cubic SrTiO3 [Pm-3m], As substituting for Ti, 1 in 8 by r2SCAN (remark: doubtful: the cell's symmetry or starting geometry may have kept it from a lower structure) => average distance from the dopant site to its 6 nearest neighbors 1.849 Å
Ga₂GeO₅ [Pnnm], beryllium on the gallium site (6-fold site), 1/8 substitution by r2SCAN (remark: doubtful: the result may have an error that comes from the set-up or the analysis) => average distance from the dopant site to its 6 nearest neighbors 2.067 Å
thortveitite-type In2Ge2O7 [C2/m], Ta substituting for In, 16.7% Ta by r2SCAN => average distance from the dopant site to its 6 nearest neighbors 1.998 Å, change in cell volume per atom 1.871 %
Ge₇S₂SeTe₄ [Cm], antimony on the tellurium site (site 4 of 4), 1/12 substitution by PBEsol => average distance from the dopant site to its 6 nearest neighbors 2.871 Å
AgInP2Se6 [P-31c], Au substituting for Ag, 1 in 4 by r²SCAN+D3(BJ) (remark: doubtful: the result may have an error that comes from the set-up or the analysis) => average distance from the dopant site to its 6 nearest neighbors 2.876 Å
wolframite-type indium vanadate, phosphorus on the indium site, 1/4 substitution by r2SCAN => average distance from the dopant site to its 6 nearest neighbors 2.032 Å, change in cell volume per atom 5.650 %
Li₂SnI₄ [P-1], bismuth on the tin site, 1/5 substitution by PBEsol (remark: doubtful: the cells may differ in a second way, such as a distortion that only some of them made, so their differences needn't come from the stated change) => average distance from the dopant site to its 6 nearest neighbors 3.259 Å, change in cell volume per atom 9.753 %
Sr₂SnO₄ (strontium orthostannate) [Cmce], lead on the tin site, 1/4 substitution by HSE06 (remark: doubtful: the cells may differ in a second way, such as a distortion that only some of them made, so their differences needn't come from the stated change) => average distance from the dopant site to its 6 nearest neighbors 2.139 Å